Simulation summary

We ran ωB97M-V/SMD//B3LYP-D4 on the aqueous cleavage of the Si-O bond of Si(CH3)2(OH)-OH (a cluster model of a low-k organosilicate) by HF (3 further explicit waters, etchant at 1 mol/L, associative path) (remark: this method missed its lab check) and found that its contribution of the gas-phase electronic energy to Δ‡G at T = 25 °C is 65.1 kJ/mol, its continuum solvation contribution to ΔG‡ at 25 °C is -31.4 kJ/mol, its ZPE contribution to ΔG‡ at 25 °C is 2.6 kJ/mol, its thermal enthalpy term ΔH‡_therm of the Gibbs energy of activation at 25 °C is -1.8 kJ/mol and its activation entropy term −TΔS‡ at 25 °C is 52.5 kJ/mol.

We ran ωB97M-V/SMD//B3LYP-D4 on the aqueous cleavage of the Si-Sb bond of SiH2(OH)-SbH2 (a cluster model of antimony-doped silicon) by HF (microsolvated by 3 extra waters, 1 mol/L etchant, associative route) (remark: this method missed its lab check) and found that its contribution of the gas-phase electronic energy to Δ‡G at T = 25 °C is 23.0 kJ/mol, its continuum solvation contribution to ΔG‡ at 25 °C is -21.8 kJ/mol, its ZPE contribution to ΔG‡ at 25 °C is 3.2 kJ/mol, its thermal enthalpy term ΔH‡_therm of the Gibbs energy of activation at 25 °C is -1.4 kJ/mol and its activation entropy term −TΔS‡ at 25 °C is 52.7 kJ/mol.

We ran ωB97M-V/SMD//B3LYP-D4 on Y–O bond cleavage in YCl$_2$(H$_2$O)-OY(OH)$_2$(H$_2$O) (a cluster model of Y$_2$O$_3$) by HF in aqueous solution (3 extra explicit H2O, [etchant] = 1 M, incoming ligand coordinates to the metal first) (remark: this method missed its lab check; the metal has fewer neighbors than in many solids, so may react far more easily than its film; the metal may hold too few waters; ωB97M-V's barriers on metals are below measured ones; forms with a further bridge, which can be much lower, were left out) and found that its contribution of the gas-phase electronic energy to Δ‡G at T = 25 °C is 14.3 kJ/mol, its continuum solvation contribution to ΔG‡ at 25 °C is 31.8 kJ/mol, its ZPE contribution to ΔG‡ at 25 °C is -2.4 kJ/mol, its thermal enthalpy term ΔH‡_therm of the Gibbs energy of activation at 25 °C is -2.0 kJ/mol and its activation entropy term −TΔS‡ at 25 °C is 4.5 kJ/mol.

When the aqueous cleavage of the Ge-S bond of GeH2(OH)-SGeH3 (a cluster model of GeS2) by OH⁻ (3 further explicit waters, etchant at 1 mol/L, associative path) is calculated with ωB97M-V/SMD//B3LYP-D4 (remark: this method missed its lab check), the contribution of the gas-phase electronic energy to Δ‡G at T = 25 °C is -87.1 kJ/mol, the continuum solvation contribution to ΔG‡ at 25 °C is 66.6 kJ/mol, the ZPE contribution to ΔG‡ at 25 °C is 4.0 kJ/mol, the thermal enthalpy term ΔH‡_therm of the Gibbs energy of activation at 25 °C is -2.7 kJ/mol and the activation entropy term −TΔS‡ at 25 °C is 59.5 kJ/mol.

When the oxidation of the Ge–Si bond in the SiGe cluster model GeH$_2$(SiH$_3$)-SiH$_3$ by HO$_2$⁻ in water (3 additional explicit water molecules, 1 M etchant, stepwise oxidation) is calculated with ωB97M-V/SMD//B3LYP-D4 (remark: this method missed its lab check; ωB97M-V's barriers for Ge and SiGe are far above those from measured etch rates), the contribution of the gas-phase electronic energy to Δ‡G at T = 25 °C is -89.7 kJ/mol, the continuum solvation contribution to ΔG‡ at 25 °C is 81.6 kJ/mol, the ZPE contribution to ΔG‡ at 25 °C is 3.2 kJ/mol, the thermal enthalpy term ΔH‡_therm of the Gibbs energy of activation at 25 °C is 1.8 kJ/mol and the activation entropy term −TΔS‡ at 25 °C is 47.2 kJ/mol.

We ran ωB97M-V/SMD//B3LYP-D4 on the aqueous oxidation of the Si-Si bond of SiF-Si at a corner of a ten-atom cage cut from silicon and capped with H, as on a (111) face (a cluster model of silicon) by peracetic acid (3 additional explicit water molecules, 1 M etchant, stepwise oxidation) (remark: this method missed its lab check) and found that its contribution of the gas-phase electronic energy to Δ‡G at T = 25 °C is 103.7 kJ/mol, its continuum solvation contribution to ΔG‡ at 25 °C is -74.0 kJ/mol, its ZPE contribution to ΔG‡ at 25 °C is -0.3 kJ/mol, its thermal enthalpy term ΔH‡_therm of the Gibbs energy of activation at 25 °C is 1.6 kJ/mol and its activation entropy term −TΔS‡ at 25 °C is 54.4 kJ/mol.

We ran ωB97M-V/SMD//B3LYP-D4 on the aqueous cleavage of the Ge-Si bond of Ge(SiH3)F2-SiH3 (a cluster model of SiGe) by OH⁻ (3 further explicit waters, etchant at 1 mol/L, associative path) (remark: this method missed its lab check; ωB97M-V's barriers for Ge and SiGe are far above those from measured etch rates) and found that its contribution of the gas-phase electronic energy to Δ‡G at T = 25 °C is 136.8 kJ/mol, its continuum solvation contribution to ΔG‡ at 25 °C is 11.0 kJ/mol, its ZPE contribution to ΔG‡ at 25 °C is -22.8 kJ/mol, its thermal enthalpy term ΔH‡_therm of the Gibbs energy of activation at 25 °C is 2.2 kJ/mol and its activation entropy term −TΔS‡ at 25 °C is -7.6 kJ/mol.

We ran ωB97M-V/SMD//B3LYP-D4 on silicon–oxygen bond rupture by F⁻ together with NH$_4$⁺ in water for the Si(CH$_3$)(OH)$_2$–OSiH$_3$ cluster representing a low-k organosilicate (3 extra explicit H2O, [preassociated etchant] = 1 M, associative mechanism) (remark: this method missed its lab check) and found that its contribution of the gas-phase electronic energy to Δ‡G at T = 25 °C is -48.5 kJ/mol, its continuum solvation contribution to ΔG‡ at 25 °C is 37.9 kJ/mol, its ZPE contribution to ΔG‡ at 25 °C is 15.8 kJ/mol, its thermal enthalpy term ΔH‡_therm of the Gibbs energy of activation at 25 °C is -4.3 kJ/mol and its activation entropy term −TΔS‡ at 25 °C is 63.6 kJ/mol.

We ran ωB97M-V/SMD//B3LYP-D4 on the H$_2$SO$_4$-aided aqueous reaction of water with the SiO$_2$ model cluster Si(OSiH$_3$)(OH)$_2$-OSiH$_3$ that breaks the Si–O bond (3 extra explicit H2O, [preassociated etchant] = 1 M, associative mechanism) (remark: this method missed its lab check) and found that its contribution of the gas-phase electronic energy to Δ‡G at T = 25 °C is 37.3 kJ/mol, its continuum solvation contribution to ΔG‡ at 25 °C is -25.5 kJ/mol, its ZPE contribution to ΔG‡ at 25 °C is 0.5 kJ/mol, its thermal enthalpy term ΔH‡_therm of the Gibbs energy of activation at 25 °C is -2.4 kJ/mol and its activation entropy term −TΔS‡ at 25 °C is 63.0 kJ/mol.

When the aqueous cleavage of the Si-O bond of SiH3-OSiH3 (a cluster model of hydrogen silsesquioxane) by F⁻ (3 further explicit waters, etchant at 1 mol/L, associative path) is calculated with ωB97M-V/SMD//B3LYP-D4 (remark: this method missed its lab check; rough, as its top isn't a saddle), the contribution of the gas-phase electronic energy to Δ‡G at T = 25 °C is -50.3 kJ/mol, the continuum solvation contribution to ΔG‡ at 25 °C is 56.5 kJ/mol, the ZPE contribution to ΔG‡ at 25 °C is 7.3 kJ/mol, the thermal enthalpy term ΔH‡_therm of the Gibbs energy of activation at 25 °C is -3.1 kJ/mol and the activation entropy term −TΔS‡ at 25 °C is 57.7 kJ/mol.

When Ga-O bond cleavage by HCl in aqueous solution in Ga(OH)$_2$(H$_2$O)-OSn(OH)$_3$ (a cluster model for In, Ga, Zn or Sn oxides such as IGZO or ITO) (with 3 extra waters treated explicitly, 1 mol L⁻¹ preassembled etchant, metal first coordinates the incoming group) is calculated with ωB97M-V/SMD//B3LYP-D4 (remark: this method missed its lab check; the vibrations don't confirm a saddle; the metal has fewer neighbors than in many solids, so may react far more easily than its film; the metal may hold too few waters; ωB97M-V's barriers on metals are below measured ones; forms with a further bridge, which can be much lower, were left out), the contribution of the gas-phase electronic energy to Δ‡G at T = 25 °C is 80.7 kJ/mol, the continuum solvation contribution to ΔG‡ at 25 °C is -48.9 kJ/mol, the ZPE contribution to ΔG‡ at 25 °C is -9.2 kJ/mol, the thermal enthalpy term ΔH‡_therm of the Gibbs energy of activation at 25 °C is -0.4 kJ/mol and the activation entropy term −TΔS‡ at 25 °C is 0.4 kJ/mol.

We ran ωB97M-V/SMD//B3LYP-D4 on the hydrolysis of the Si–O bond of Si(OSiH$_3$)(CH$_3$)$_2$-OSiH$_3$ (a low-k organosilicate cluster model) in aqueous solution (model with 3 extra explicit waters, reacting associatively in pure water) (remark: this method missed its lab check) and found that its contribution of the gas-phase electronic energy to Δ‡G at T = 25 °C is 71.1 kJ/mol, its continuum solvation contribution to ΔG‡ at 25 °C is -5.2 kJ/mol, its ZPE contribution to ΔG‡ at 25 °C is 11.8 kJ/mol, its thermal enthalpy term ΔH‡_therm of the Gibbs energy of activation at 25 °C is -4.5 kJ/mol and its activation entropy term −TΔS‡ at 25 °C is 56.1 kJ/mol.